Calculated properties

r2SCAN+rVV10 run on a-HfO2, initial OH density 6.7 nm⁻², OH → Br exchange 0.8 nm⁻², reaction OH(surface) + 1/2 Br2(g) → Br(surface) + 1/2 O2(g) + 1/2 H2(g), 1.20 nm² surface cell (remark: not checked against measurements; one patch of a glass that a learned potential made) finished: mean reaction energy (from zero up to this coverage) = 1.23 eV
PBE0-D3(BJ)/SMD//B3LYP-D4 run on aqueous scission of the silicon–oxygen bond in Si(OH)F2-OSi(OH)3 (a molecular model for SiO2) by HF in the presence of H3O⁺, 3 extra explicit H2O, [preassociated etchant] = 1 M, associative mechanism (remark: this method missed its lab check) finished: Gibbs energy of the product complex relative to the separated reactants (25 °C) = 27.3 kJ/mol
harmonic transition-state theory on r2SCAN+rVV10//rev-vdW-DF2 run on elementary step Al(CH3CH(CH2)CH3)2* + ScCl3* → Al(CH3CH(CH2)CH3)2Cl* + ScCl2* on Al3Sc(111) with mixed Al/Sc termination (remark: the same calculation in rev-vdW-DF2 missed its lab check on barriers) finished: log10 of the forward rate constant in s⁻¹ (200 °C, per site at unit coverages) = 0.7, log10 of the forward rate constant in s⁻¹ (300 °C, per site at unit coverages) = 2.9, log10 of the forward rate constant in s⁻¹ (400 °C, per site at unit coverages) = 4.4, log10 of the backward rate constant in s⁻¹ (300 °C, per site at unit coverages) = 9.8
RPBE at r2SCAN's lattice run on silicon, fluorine–fluorine defect pair (F_i–F_i), charge 0, C2h symmetry, local vibrational mode: the highest of 2 found about its light atoms (remark: further local modes may be missing) finished: harmonic wavenumber (64-site cell, one k-point) = 546 cm-1
r2SCAN+rVV10 run on diamond (100) surface, initially bare with (2×1) symmetric dimers, with 23.7 × 10¹⁴ H atoms/cm² adsorbed, 1.01 nm² surface cell (remark: a rebuilt layer, which a real surface needn't reach; from a provisional projection; r2SCAN+rVV10's magnetism here may be an artefact) finished: mean ICOHP of the intact back bonds to C before the modification (surface C bonded to 1 H of the added atoms) = -12.16 eV, mean ICOHP of the intact back bonds to C after the modification (surface C bonded to 1 H of the added atoms) = -10.42 eV
rev-vdW-DF2 on r2SCAN+rVV10 geometries run on amorphous SiOC (9 at.% C, no H, modeled as Si42C10O64), one NO molecule (remark: not checked against measurements; the glass is a bond-switching model; the search can miss sites where the gas takes an electron or reacts) finished: solution energy at the lowest site (from the free gas, negative if bound, median over 5 cells) = -0.33 eV
DD-PBE0 on HSE06 geometries run on alpha-aluminium oxide (space group R-3c), vacancy–vacancy defect pair (VO–VO), charge -1, spin 1/2, about Ci symmetry, nucleus: O with 4 Al at 1.86 to 1.96 Å, 3.84 Å from the atom with the most spin, mean of 2 alike finished: isotropic ¹⁷O hyperfine coupling a = -14.4 MHz, axial ¹⁷O hyperfine coupling b (A∥ = a + 2b) = -1.21 MHz, quadrupole coupling eQVzz/h of ¹⁷O = 2.41 MHz, net spin on the atom (in its Voronoi cell) = 0.009 electrons
LDA run on polar orthorhombic (Pca21) Hf0.5Zr0.5O2 with Ce on 6.25% of the cation sites, (111) film at -2% biaxial strain, one quasi-random Hf15Zr15Ce2O64 cell, single domain, axis 1 the long one and 3 along the polarization as counted from fluorite (remark: not checked against measurements) finished: elastic constant C44 = 89 GPa, elastic constant C55 = 98 GPa, elastic constant C66 = 136 GPa
rev-vdW-DF2 run on elementary step CH3CCH* + * → CH2CCH* + H* on θ-CuAl2(001) with Al termination finished: C-H distance in the transition state (breaking bond) = 1.70 Å, magnitude of the transition state's imaginary frequency (rigid slab) = 1002 cm-1, net Bader charge on the adsorbate in the transition state = -2.42 e, zero-point correction to the forward barrier = -0.18 eV
r2SCAN+rVV10 run on α-cristobalite SiO2(101) surface with 4.9 single silanols/nm², etch step (*O)3SiBr + HCl(g) → (*O)3SiCl + HBr(g) (HCl replacing Br), 1.63 nm² surface cell finished: length of the new Si-Cl bond in the product = 2.04 Å
transition-state theory on RPBE run on one Ru adatom at the triangular-microfaceted B step of the Co(0001) surface (remark: the same calculation in r2SCAN+rVV10 missed its lab check on barriers; the prefactor is assumed, and may be tenfold off; only a scale, as the barrier is under 3 kT) finished: rate per path of descending the step by exchange (25 °C) = 2.4e+11 s⁻¹, rate per path of descending the step by exchange (100 °C) = 3.6e+11 s⁻¹, rate per path of descending the step by exchange (250 °C) = 5.9e+11 s⁻¹, rate per path of descending the step by exchange (400 °C) = 7.7e+11 s⁻¹
PBEsol ΔSCF on r2SCAN+rVV10 geometries run on amorphous InGaZnO4 with 6.9 OH per nm², Cl atom (in ClMoO2; bonded to Mo) of reacted MoO2Cl2 (split into ClMoO2 (on O) and Cl (on Ga)), coverage 0.86 per nm² (remark: its lab check passed, but had no case like this; one small patch, and a learned potential made the glass; the surface is metastable, as it has a lower form; other products may be lower) finished: core-level Cl 2p3/2 binding energy (from the vacuum level of the adsorbate-free surface, calibrated to one measured line) = 204.43 eV
r2SCAN+rVV10//rev-vdW-DF2 run on Al(N(CH3)2)2* → Al(N(CH3)2)* + N(CH3)2* on the Al/Co-terminated CoAl(110) surface (remark: this method puts whole depositions too far uphill; the slab's lower magnetic state isn't used) finished: reaction energy (each species adsorbed separately) = -0.19 eV
r2SCAN with a full core hole run on amorphous In-Ga-Zn oxide (In:Ga:Zn = 4:1:1), O atom (neighbours Ga at 1.85 Å (which has 4 O), In at 2.16 Å (6 O), In at 2.16 Å (5 O); 2.09 Å from the defect) at an O vacancy (charge +2; the missing O was bonded to 2 In and 1 Ga; nearest metals In at 2.1 Å, In at 2.2 Å, Ga at 2.2 Å, In at 3.2 Å and In at 3.9 Å), 1 eV broadening, energy scale calibrated to ZnO's measured peak (remark: not checked against measurements; a learned potential made the glass) finished: peak cross-section of the O K-edge absorption (1st of 4 peaks) = 1.41 Mb, peak cross-section of the O K-edge absorption (2nd of 4 peaks) = 0.65 Mb, peak cross-section of the O K-edge absorption (3rd of 4 peaks) = 0.65 Mb, peak cross-section of the O K-edge absorption (4th of 4 peaks) = 0.36 Mb
RPBE + Boltzmann transport with electron-phonon scattering run on CsCl-type ZnLa (remark: the same calculation in r2SCAN missed its lab check on Hall coefficients for a constant mean free path; the lattice has imaginary phonons at 295 K in one or more functionals) finished: ordinary weak-field Hall coefficient at 295 K (negative if electron-like) = -3.32 ×10⁻¹⁰ m³/C, phonon-limited Hall mobility at 295 K = 8.1 cm²/(V s)
PBEsol ΔSCF on HSE06+D3(BJ) geometries run on single-layer MoS2 with an amorphous HfO2 overlayer, Hf atom (bonded to 6 O at 1.98 to 2.28 Å; 2.7 Å from the defect's centre; 2.3 Å into the amorphous HfO2 from the interface) at interstitial H (charge +1; 0.2 Å into the amorphous HfO2 from the interface) in a stack (remark: atoms' shifts narrowly missed their lab check; one small model of the interface; the frozen core made Hf's shifts 21% too large in test molecules) finished: core-level Hf 4f binding-energy shift (relative to the same atom without the defect) = 0.56 eV, initial-state part of the Hf 4f shift (relative to the same atom without the defect) = 0.53 eV, final-state (screening) part of the Hf 4f shift (relative to the same atom without the defect) = 0.03 eV
r2SCAN-D4/SMD//B3LYP-D4 run on the aqueous reaction NH2OH + Si(OH)(SiH3)3 → Si(OH)(ONH2)(SiH3)2 + SiH4, undissociated molecules at 1 mol/L in pure water, no explicit solvent (remark: checked against only a few measurements) finished: Gibbs energy of reaction at 25 °C = -83.7 kJ/mol
ωB97X-D3(BJ) run on gaseous ReOF4⁺, singlet, cation of: tetrafluorooxorhenium finished: zero-point energy = 0.389 eV, lowest harmonic wavenumber = 102 cm-1, highest harmonic wavenumber = 1198 cm-1
r2SCAN with semicore states run on non-crystalline Ga-Zn oxide of metal composition Ga:Zn = 5:1, O atom (bonded to 3 Ga at 1.85 to 1.97 Å) (the lower in coupling of 2 such), sample 2, generated by quenching, no defect introduced (remark: such values missed their lab check; a learned potential made the glass) finished: quadrupole coupling C_Q of ¹⁷O = 5.76 MHz
ωB97X-D3(BJ) run on gaseous InMe(NMe2)2⁺, doublet, cation of: bis(dimethylamido)(methyl)indium finished: In-C distance (center to ligand) = 2.093 Å, shortest In-N distance (center to ligand) = 1.958 Å, longest In-N distance (center to ligand) = 2.258 Å, smallest C-In-N angle = 106 degrees, largest C-In-N angle = 152 degrees, N-In-N angle = 101 degrees
rev-vdW-DF2 run on SiH4 adsorbed on bare Ru(10-10), coverage 1.09 per nm², reacted: split into SiH (on Ru) and 3 × H (on Ru), 3 Si-H bonds opened (remark: the same calculation in r2SCAN+rVV10 missed its lab check) finished: reactive adsorption energy from the gas (negative if exothermic) = -3.80 eV
HSE06 on r2SCAN geometries run on non-crystalline In-Zn oxide of metal composition In:Zn = 1:3, O atom (bonded to 1 In and 3 Zn; 2.94 Å from the defect) at an O vacancy holding one H (charge +1; as H on metal; the missing O was bonded to 2 In and 2 Zn; nearest metals Zn at 1.8 Å, Zn at 2.3 Å, In at 2.5 Å, In at 2.6 Å and Zn at 2.8 Å) (remark: such values missed their lab check; a learned potential made the glass) finished: quadrupole coupling C_Q of ¹⁷O = -2.46 MHz
PBE0-D3(BJ)/SMD//B3LYP-D4 run on aqueous cleavage of the Si-O bond of SiF3-OPO(OH)2 (a cluster model of phosphosilicate glass) by water (helped by H3PO4), microsolvated by 3 extra waters, 1 mol/L etchant, associative route (remark: this method missed its lab check; the change with temperature is unreliable) finished: log10 of the Eyring rate per bond in s⁻¹ (80 °C, 1 mol/L of etchant) = 9.6, log10 of the Eyring rate per bond in s⁻¹ (160 °C, 1 mol/L of etchant) = 9.8
rev-vdW-DF2 run on reaction Ir(acac)(CO)2(g) + 19/2 O3(g) → Ir(s) + 3 CO2(g) + 4 CO(g) + 19/2 O2(g) + 7/2 H2O(g), acac: acetylacetonate (remark: this method missed its lab check, putting depositions too far uphill) finished: electronic reaction energy = -28.29 eV, reaction free energy with each gas at 1 bar (200 °C) = -35.09 eV, reaction free energy with each gas at 1 bar (300 °C) = -36.48 eV, reaction free energy with each gas at 1 bar (400 °C) = -37.84 eV